InGa$_3$P$_4$ (#160) was studied in GGA-PBE, where its formation energy per atom equals -0.35 eV atom⁻¹.